First-principles data

Task: estimate the r2SCAN+rVV10 result for H_i near the a-SiO$_2$/1L-MoS$_2$ interface (0.4 Å on the monolayer MoS$_2$ side of interface 1, bonded to 1 oxygen at charge +1 but to 1 sulfur at charge -1) (remark: one site in one model; includes a wider rearrangement of the stack; its depth differs with its charge; the same calculation in HSE06 missed its lab check).
Answer: +1/-1 transition energy above the valence-band top of single-layer MoS$_2$ 1.57 eV

Task: estimate the HSE06 on r2SCAN geometries result for a Ga atom (bonded to 4 O; 2.39 Å from the defect) at interstitial H (charge -1; as a hydroxyl; nearest metals Zn at 2.2 Å, Zn at 2.4 Å, Ga at 2.4 Å, Zn at 2.7 Å and Zn at 2.8 Å) in In-Ga-Zn oxide (amorphous, 1:3:6 metal atomic ratio) (remark: such values missed their lab check; a learned potential made the glass; metals trap two of the electrons, and in HSE06 such forms are almost never as stable as charge +1; includes a lasting rearrangement of the glass).
Answer: quadrupole interaction constant C_Q of the ⁷¹Ga nucleus 18.9 MHz

Q: What does PBEsol on r2SCAN+rVV10 geometries give for an unsupported (100) nanosheet comprising 6 cationic layers of orthorhombic Pca21-HfO$_2$ (polar axis [001], bare (1×2) slab, 2 Dy on Hf sites and 1 oxygen vacancy per 51 Å², dopants in the 2nd cation layer) (remark: not checked against measurements)?
A: The incorporation energy per Dy dopant from C-type Dy$_2$O$_3$, with monoclinic HfO$_2$ as by-product is 0.375 eV per Dy and the change in vacuum-level discontinuity on dopant incorporation (surface near the dopants minus remote surface) is -0.07 eV.

Q: What does GGA-PBEsol give for Mg 5-atom cluster on dimerized Si(100)-(2×1) carrying a single H on every dimer atom (most stable structure located, not reacted with the substrate) (remark: the same calculation in r2SCAN+rVV10 missed its lab check; a lower flat form between the capping groups may have been missed; the intact adatom is only metastable; a larger cell may hold a lower, longer shape; rests on an intact structure that is metastable against reacting with the surface; a cluster changed between flat and heaped in this method; the flat form isn't level)?
A: The energy gain per atom on clustering of isolated adatoms (positive if clustering is favorable) is 0.27 eV and the ΔE for detaching one adatom to infinite separation on the surface is 0.11 eV.